A neutral Pd vacancy in TaPd3 (space group P63/mmc) was studied in r2SCAN with the RPA's correction, where its palladium vacancy energy E_vac with the random-phase approximation (RPA) correction equals 2.60 eV.